Simulation summary

| Compound | Space group | Method | Formation enthalpy [eV atom⁻¹] | experiment |
|---|---|---|---|---|
| tetragonal Ti<sub>3</sub>Fe<sub>9</sub>Si<sub>4</sub> | I4/mmm, tetragonal | DFT-r2SCAN | -0.4 | - |
| orthorhombic Mn<sub>2</sub>O<sub>3</sub> | Pbcn, orthorhombic | r2SCAN+U+rVV10 | -2.0 | Mn2O3 (phase not stated): formation enthalpy -959.8 kJ/mol (298 K) |
| orthorhombic Ti<sub>2</sub>TaOs<sub>3</sub>Si<sub>3</sub> | Ima2, orthorhombic | DFT-PBE | -0.7 | - |
| CsVN2 | Fd-3m | DFT-r2SCAN | -1.0 | - |